crystal; space group; system; theory; remark; result
CaGe2O7Ti; C2; O-site F (site 2 of 4), substituted fraction x = 1/21; DFT (PBEsol); -; substitution energy 0.64 eV
Ti2TaCo8Al; Pmm2; V substituting for Ti (next to 2 Al, 12 Co and 2 Ti), 1 in 4; DFT (r2SCAN); doubtful; "lattice constant a 4.670 Å; lattice constant b 4.682 Å; lattice constant c 6.775 Å; mean distance from the doped site to its 16 nearest neighbours 2.777 Å; change in volume per atom -0.119 %"
Mg4PdAl; -; (100) film, about 10 Å thick, with Cd for the outermost Mg; DFT (PBEsol); -; "mean distance to the nearest neighbour 2.702 Å; height between the outermost atoms 8.247 Å; distance from a replaced site to the nearest atom of the rest of the film 2.771 Å"
B6P2AsSb3; P3m1; neutral B vacancy (next to 3 As and 1 Sb), 48-atom cell; DFT (r2SCAN); doubtful: the moment doesn't fit the electron count, so bands are partly filled on this k-mesh; "net spin moment of the cell 1.312 μB; largest spin moment on one atom 0.101 μB"
TaRu3Co2Al4; Amm2; -; BEEF-vdW; -; net magnetic moment 0.01 μB per atom
ZrCuSn; P-6m2; As substituting for Sn, 1 in 12; DFT (r2SCAN); -; density of states within about 0.4 eV of the Fermi level 0.420 states/eV per atom
Cu3MoSe4; P-43m; neutral Se antisite on the Mo site, 32-site supercell, all Δμ = 0 relative to the elemental phases; vdW-DF3-opt1; doubtful: it includes the strain energy of another functional's geometry; formation energy 1.95 eV
CuGa2Sc2; P4/mbm; neutral Sc antisite on the Ga site, supercell size: 30 atoms; hybrid DFT (HSE06); -; density of states within about 0.4 eV of the Fermi level 0.450 states/eV per atom
CSn2Y4; I4/mmm; -; SG4; doubtful: it includes the strain energy of another functional's geometry; formation energy -0.75 eV per atom
NNi3Pd; C2/m; neutral Ni vacancy (site 1 of 3), 30-site supercell, all Δμ = 0 relative to the elemental phases; DFT (PBEsol); -; formation energy 0.95 eV
Ba2OP2Sr2; I4/mmm; -; SevenNet-l3i5 (machine-learned potential); -; "elastic constant C44 13.13 GPa; Poisson's ratio (Hill average) 0.285; longitudinal speed of sound in a polycrystal 4.168 km/s; transverse speed of sound in a polycrystal 2.284 km/s; elastic Debye temperature 247.4 K"
AcBr2I; Cmcm; neutral Br antisite on the I site, 24-site supercell, all Δμ = 0 relative to the elemental phases; r²SCAN+D3(BJ); -; formation energy -0.47 eV